Calculated properties

Q: What does non-SCC DFTB (tight binding) give for 3C-SiC (F-43m)?
A: The energy relative to the P63mc (form 1) structure is -8.03 meV/atom.

Q: What does Stillinger-Weber (force field) give for 4H-ZnS (P63mc (form 2) before relaxation)?
A: The energy relative to the P63mc (form 1) structure is -0.01 meV/atom.